crystal	space group	case	functional	result
Ru5Si3	P4/mmm	(110) surface	r²SCAN	work function 4.95 eV
Cd2OTe	No. 122	-	HSE	volume 23.8 Å³ per atom